- Co6P [P4/mmm]: r2SCAN largest atomic moment 2.10 μB, magnetisation 1.39 T, size of the spin polarisation at Fermi level 66 %, lead of parallel spins over the best other order 310.8 meV per magnetic atom